Q: What does WC give for IrCu (P4/mmm, tetragonal)?
A: The near-Fermi-level density of states (DOS, window half-width ≈ 0.2 eV) is 1.483 states/eV per atom and the average band velocity magnitude at EF is 3.526 10⁵ m/s.

Q: What does rev-vdW-DF2 give for GeGa2Te4 (I-4m2, tetragonal)?
A: The near-Fermi-level density of states (DOS, window half-width ≈ 0.2 eV) is 0.535 states/eV per atom.

Task: estimate the vdW-DF2 result for TiW4Ru5 (P4/mmm, tetragonal) (in the unit cell of TiNb4Ru5) (remark: doubtful).
Answer: near-Fermi-level density of states (DOS, window half-width ≈ 0.2 eV) 1.419 states/eV per atom

Task: estimate the TPSS result for IrTe2 (C2/m, monoclinic).
Answer: near-Fermi-level density of states (DOS, window half-width ≈ 0.2 eV) 0.212 states/eV per atom

Task: estimate the PBEsol result for SnSb2S2Te2 (I-4m2, tetragonal).
Answer: near-Fermi-level density of states (DOS, window half-width ≈ 0.2 eV) 0.377 states/eV per atom

Q: What does PBE+D3(BJ) give for TaGaF5 (Immm, orthorhombic)?
A: The near-Fermi-level density of states (DOS, window half-width ≈ 0.2 eV) is 0.672 states/eV per atom.

Task: estimate the LAK result for CuZn (R-3m, rhombohedral).
Answer: near-Fermi-level density of states (DOS, window half-width ≈ 0.2 eV) 0.257 states/eV per atom

Task: estimate the PBE result for ordered In0.5Ga0.5P0.5Sb0.5 (Pm, monoclinic) (+0.75% isotropic strain within the (001) plane).
Answer: near-Fermi-level density of states (DOS, window half-width ≈ 0.2 eV) 0.077 states/eV per atom, elastic strain energy 0.911 meV atom⁻¹ and average in-plane stress (tensile positive) 0.725 GPa

Q: What does LDA (VWN) give for YHfN2 (P4/mmm)?
A: The near-Fermi-level density of states (DOS, window half-width ≈ 0.2 eV) is 0.208 states/eV per atom and the average band velocity magnitude at EF is 9.314 10⁵ m/s.

Task: estimate the LDA (VWN) result for Os2FeSn (Fm-3m).
Answer: near-Fermi-level density of states (DOS, window half-width ≈ 0.2 eV) 1.124 states/eV per atom, average band velocity magnitude at EF 2.706 10⁵ m/s, spin polarisation in the vicinity of the Fermi level 9.03 % and maximum spin magnetic moment on a single atom 2.787 μB

Q: What does r2SCAN give for ordered Ga2S1.5Te1.5 (Immm, orthorhombic) (at a pressure of 2 GPa)?
A: The near-Fermi-level density of states (DOS, window half-width ≈ 0.2 eV) is 0.376 states/eV per atom.

Task: estimate the BLYP result for SbB3P4 (R3m) (at 3 GPa).
Answer: near-Fermi-level density of states (DOS, window half-width ≈ 0.2 eV) 0.130 states/eV per atom

Task: estimate the PBE result for Lu2WTe6 (R-3, rhombohedral) (at a pressure of 1.5 GPa).
Answer: near-Fermi-level density of states (DOS, window half-width ≈ 0.2 eV) 0.601 states/eV per atom

Task: estimate the PW91 result for TiCr2MoN4 (Pmm2).
Answer: near-Fermi-level density of states (DOS, window half-width ≈ 0.2 eV) 0.466 states/eV per atom

Task: estimate the LDA result for SrMg (Pm-3m, cubic) (at a pressure of 4 GPa).
Answer: near-Fermi-level density of states (DOS, window half-width ≈ 0.2 eV) 0.662 states/eV per atom and average band velocity magnitude at EF 5.191 10⁵ m/s

Q: What does r2SCAN give for beta-Ti?
A: The near-Fermi-level density of states (DOS, window half-width ≈ 0.2 eV) is 1.951 states/eV per atom and the average band velocity magnitude at EF is 3.315 10⁵ m/s.